DFT results

Within r²SCAN+rVV10, polar orthorhombic (Pca21) Hf0.5Zr0.5O2 with La on 3.12% of the cation sites and F on 1.56% of the anion sites (fully relaxed, single Zr16Hf15LaO63F SQS) is found to have a density of 8.112 g/cm³ and an effective polar phonon frequency of 302 1/cm. tetragonal P42/nmc ZrO2 with Sc and Nb substituting 12.5% and 12.5% of the cations, respectively (fully relaxed, single Zr24Sc4Nb4O64 SQS) was studied in r²SCAN+rVV10, where its density equals 5.870 g/cm³ and its effective polar phonon frequency equals 218 1/cm. solid Zr2(acac)2(OiPr)6 (molecular crystal in the P-1 structure, primitive cell of 1 formula unit) was studied in rev-vdW-DF2 (remark: the volume may be wrong, to judge by measurements), where its density equals 1.368 g/cm³ and its wavenumber of the softest optical mode at Γ equals 8 1/cm. Within r²SCAN+rVV10, Pca2₁ Hf0.5Zr0.5O2 with 6.25% Ce on the cation sites ((001) film, equibiaxial strain +3%, one SQS realization, cell contents Hf15Zr15Ce2O64) is found to have a density of 7.827 g/cm³ and an effective polar phonon frequency of 266 1/cm. Within PBEsol, amorphous Mo3Al (melt-quenched) (remark: a learned potential made the glass) is found to have a density of 8.47 g/cm³ and a volume change from the Pm-3n crystal with as many atoms (uncertain by 0.5 points or more) of 4.4 %. tetragonal (P42/nmc) Hf0.5Zr0.5O2 with Al on 6.25% of the cation sites and compensating vacancies on 1.56% of the O sites (clamped to the polar phase's (111) plane at +1% biaxial strain, in its own lowest orientation, one quasi-random Hf15Zr15Al2O63 cell) was studied in r²SCAN+rVV10 (remark: the tetragonal cell is distorted, and is tetragonal only on average), where its density equals 7.970 g/cm³ and its effective polar phonon frequency equals 214 1/cm. Within r²SCAN+rVV10, Lu-substituted wurtzite Al0.67Sc0.33N (16.7% cation-site substitution) (fully relaxed, single Al24Sc16Lu8N48 SQS) is found to have a density of 4.820 g/cm³, an effective frequency of polar phonons polarised perpendicular to c of 576 1/cm and an ω_eff,∥ of the polar phonons (∥ c) of 425 1/cm. Within PBEsol, P randomly substituted for Rh in Rh (Fm-3m) (c = 2.9/100 per lattice site) is found to have a density of 12.5 g/cm³ and a volumetric strain with respect to the ideal crystal with an equal number of sites (error bar of at least 0.5 percentage points) of -0.3 %. Within PBEsol, a random distribution of carbon vacancies in TiC (titanium carbide) (Fm-3m) (c = 12.0/100 per lattice site, or 24% relative to C sites only) is found to have a density of 4.78 g/cm³ and a volumetric strain with respect to the ideal crystal with an equal number of sites (error bar of at least 0.5 percentage points) of -0.1 %. Within rev-vdW-DF2, solid Cu(C13H25N2)(C8H18Si2) (C13H25N2 has SMILES CC(=CC(C)=NCC(C)C)[N-]CC(C)C, C8H18Si2 has SMILES C[Si](C)(C)C#C[Si](C)(C)C) (2 formula units per primitive cell of the P-1 molecular crystal) is found to have a density of 1.161 g/cm³ and a wavenumber of the softest optical mode at Γ of 22 1/cm. Er-substituted wurtzite GaN (25% cation-site substitution) (fully relaxed, single Ga36Er12N48 SQS) was studied in r²SCAN+rVV10, where its density equals 7.108 g/cm³, its effective frequency of polar phonons polarised perpendicular to c equals 509 1/cm and its ω_eff,∥ of the polar phonons (∥ c) equals 444 1/cm. Within r²SCAN+rVV10, tin-doped tetragonal-phase ZrO2 (P42/nmc), doping level 12.5% of cation sites (fully relaxed, single Zr28Sn4O64 SQS) is found to have a density of 6.192 g/cm³ and an effective polar phonon frequency of 178 1/cm. Within r²SCAN+rVV10, polar orthorhombic (Pca21) Hf0.5Zr0.5O2 with Be on 3.12% of the cation sites and compensating vacancies on 1.56% of the O sites ((001) film at 0% biaxial strain, one quasi-random Zr16Hf15BeO63 cell) is found to have a density of 7.970 g/cm³ and an effective polar phonon frequency of 309 1/cm. Within rev-vdW-DF2, solid Zr(C14H25N2)2(NMe2)2 (C14H25N2 has SMILES CC(=NC1CCCCC1)[N-]C1CCCCC1) (4 formula units per primitive cell of the P21/c molecular crystal) is found to have a density of 1.240 g/cm³ and a lattice parameter (unique axis) of 31.892 angstrom. monoclinic (P21/c) HfO2 with Sc on 6.25% of the cation sites, compensating vacancies on 1.56% of the O sites and uncompensated vacancies on 1.56% of the O sites (stress-free, one quasi-random Hf30Sc2O62 cell) was studied in r²SCAN+rVV10, where its density equals 9.772 g/cm³ and its effective polar phonon frequency equals 349 1/cm. tetragonal P42/nmc ZrO2 with Al and Ta substituting 6.25% and 6.25% of the cations, respectively (fully relaxed, single Zr28Al2Ta2O64 SQS) was studied in r²SCAN+rVV10 (remark: the tetragonal cell is distorted, and is tetragonal only on average), where its density equals 6.182 g/cm³. Within r²SCAN+rVV10, Sc-substituted wurtzite Zn0.67Mg0.33O (cation-site fraction 4.17%) with compensating cation vacancies (cation-site fraction 2.08%) (fully relaxed, single Zn29Mg16Sc2O48 SQS) is found to have a density of 4.629 g/cm³, an effective frequency of polar phonons polarised perpendicular to c of 445 1/cm and an ω_eff,∥ of the polar phonons (∥ c) of 352 1/cm. Sc-doped tetragonal (P42/nmc) HfO2 with Sc on 6.25% of cation sites and compensating vacancies on 1.56% of O sites (in-plane lattice fixed to the polar phase's (111) plane at +3% biaxial strain, most stable orientation of this phase, one Hf30Sc2O63 special quasirandom structure) was studied in r²SCAN+rVV10 (remark: the tetragonal cell is distorted, and is tetragonal only on average), where its density equals 9.904 g/cm³ and its effective polar phonon frequency equals 256 1/cm. vacancy-compensated Sr-doped HfO2 (monoclinic, P21/c) with 6.25% Sr on cation sites and 3.12% vacancies on O sites (in-plane lattice fixed to the polar phase's (001) plane at 0% biaxial strain, most stable orientation of this phase, one Hf30Sr2O62 special quasirandom structure) was studied in r²SCAN+rVV10, where its density equals 9.779 g/cm³ and its effective polar phonon frequency equals 327 1/cm. wurtzite AlN co-doped with Zn (8.33% of cation sites) and Hf (8.33% of cation sites) (fully relaxed, single Al40Zn4Hf4N48 SQS) was studied in r²SCAN+rVV10, where its density equals 4.353 g/cm³, its effective frequency of polar phonons polarised perpendicular to c equals 636 1/cm and its ω_eff,∥ of the polar phonons (∥ c) equals 534 1/cm. Within r²SCAN+rVV10, vacancy-compensated Y-doped HfO2 (monoclinic, P21/c) with 6.25% Y on cation sites and 1.56% vacancies on O sites (in-plane lattice fixed to the polar phase's (111) plane at +1% biaxial strain, most stable orientation of this phase, one Hf30Y2O63 special quasirandom structure) is found to have a density of 10.260 g/cm³ and an effective polar phonon frequency of 338 1/cm. solid C12H27S3Sb (SMILES CC(C)(C)[S][Sb]([S]C(C)(C)C)[S]C(C)(C)C) (molecular crystal, space group P63, 2 formula units per primitive cell, an ordered model of a disordered crystal) was studied in rev-vdW-DF2, where its density equals 1.477 g/cm³, its lattice constant a equals 10.369 Å and its lattice constant c equals 9.401 Å. tetragonal HfO2 (P42/nmc) with cation sites 6.25% occupied by Sn and O sites 1.56% vacant, uncompensated (fully relaxed, single Hf30Sn2O63 SQS) was studied in r²SCAN+rVV10 (remark: the tetragonal cell is distorted, and is tetragonal only on average), where its density equals 10.305 g/cm³ and its effective polar phonon frequency equals 223 1/cm. Antisite disorder in RhSi (P213) (long-range order parameter 0.75, where 1 is ordered and 0 random) was studied in PBEsol (remark: the lattice partly rebuilt itself on relaxing; not fully relaxed), where its density equals 8.04 g/cm³ and its volumetric strain with respect to the ideal crystal with an equal number of sites (error bar of at least 0.5 percentage points) equals 5.8 %. Within r²SCAN+rVV10, germanium-doped tetragonal-phase ZrO2 (P42/nmc), doping level 6.25% of cation sites (in-plane lattice fixed to the polar phase's (111) plane at 0% biaxial strain, most stable orientation of this phase, one Zr30Ge2O64 special quasirandom structure) is found to have a density of 6.041 g/cm³ and an effective polar phonon frequency of 232 1/cm. Within r²SCAN+rVV10, monoclinic (P21/c) ZrO2 with Si on 12.5% of the cation sites, with the dopants clustered on neighbouring sites (stress-free, Zr28Si4O64 cell) (remark: the monoclinic phase is strongly distorted) is found to have a density of 5.541 g/cm³ and an effective polar phonon frequency of 345 1/cm. A random distribution of silicon vacancies in Mo5Si3 (molybdenum silicide) (I4/mcm) (c = 6.2/100 per lattice site, or 17% relative to Si sites only) was studied in PBEsol, where its density equals 8.38 g/cm³ and its volumetric strain with respect to the ideal crystal with an equal number of sites (error bar of at least 0.5 percentage points) equals -2.8 %. Within PBEsol, Ru20Al80 in the amorphous state (prepared by the melt-quenching technique) (remark: a learned potential made the glass) is found to have a density of 4.43 g/cm³. Within rev-vdW-DF2, crystalline W4Cl16S4 (2 formula units per primitive cell of the P21/c molecular crystal) is found to have a density of 3.857 g/cm³, a lattice parameter (unique axis) of 12.401 angstrom and a wavenumber of the softest optical mode at Γ of 29 1/cm. Within r²SCAN, amorphous Ni50Zr50 (remark: not checked against measurements; a learned potential made the glass) is found to have a density of 7.52 g/cm³ and a rough bulk modulus of 140 GPa. Within r²SCAN+rVV10, polar orthorhombic (Pca21) ZrO2 ((001) film at +1% biaxial strain) is found to have a density of 5.953 g/cm³ and an effective polar phonon frequency of 297 1/cm. silicon-doped tetragonal-phase HfO2 (P42/nmc), doping level 6.25% of cation sites (in-plane lattice fixed to the polar phase's (001) plane at +3% biaxial strain, most stable orientation of this phase, one Hf30Si2O64 special quasirandom structure) was studied in r²SCAN+rVV10 (remark: the tetragonal cell is distorted, and is tetragonal only on average), where its density equals 9.688 g/cm³ and its effective polar phonon frequency equals 311 1/cm.